First-principles data

vdW-DF2 run on CoLa4Mg in F-43m finished: electronic density of states near the Fermi level (within about 0.4 eV) = 1.200 states/eV per atom
PBEsol run on AlFeRuMn in R3m, neutral ruthenium-on-manganese antisite (Ru_Mn), supercell of 32 atoms finished: electronic density of states near the Fermi level (within about 0.4 eV) = 0.668 states/eV per atom, total spin moment per cell = 0.048 μB, max. atomic spin moment ms = 2.381 μB
r2SCAN run on NiPt2Fe5 in Pbam, neutral nickel vacancy defect (Vac_Ni), supercell of 32 atoms finished: electronic density of states near the Fermi level (within about 0.4 eV) = 0.684 states/eV per atom, spin polarization P close to the Fermi level = -63.04 %, total spin moment per cell = 65.25 μB, max. atomic spin moment ms = 3.141 μB
HSE06 run on L10 MnPt (remark: not the ground state) finished: electronic density of states near the Fermi level (within about 0.4 eV) = 0.221 states/eV per atom, spin polarization P close to the Fermi level = -14.29 %, max. atomic spin moment ms = 4.285 μB; vs experimental value: ordered moment = 4.3 μB (tetragonal, for Mn, 290 K)
r2SCAN run on FeYGe2 in R-3m, neutral germanium-on-iron antisite (Ge_Fe), supercell of 32 atoms (remark: not the ground state) finished: electronic density of states near the Fermi level (within about 0.4 eV) = 0.519 states/eV per atom, spin polarization P close to the Fermi level = -40.79 %, total spin moment per cell = 11.71 μB, max. atomic spin moment ms = 2.310 μB
HISS run on Ni2Co8Pt in C2/m (remark: doubtful: the run may have ended in a false, metastable or unconverged electronic or spin state) finished: electronic density of states near the Fermi level (within about 0.4 eV) = 0.252 states/eV per atom, spin polarization P close to the Fermi level = -22.09 %, max. atomic spin moment ms = 2.295 μB
rev-vdW-DF2 run on Al2CuRh3 in P4/mmm, tin substituting for aluminum (Sn_Al), 1 in every 8 substituted finished: electronic density of states near the Fermi level (within about 0.4 eV) = 0.521 states/eV per atom
PBEsol run on AgCu7 in P2/m finished: electronic density of states near the Fermi level (within about 0.4 eV) = 0.293 states/eV per atom